{"compound": "Mg2CdZnTe4", "space_group": "I-42m", "method": "LC-ωPBE", "volume [Å³ per atom]": 31.5}
{"compound": "Hf-Ru-Cu compound Hf2RuCu", "space_group": "Fm-3m", "method": "TM", "volume [Å³ per atom]": 16.6}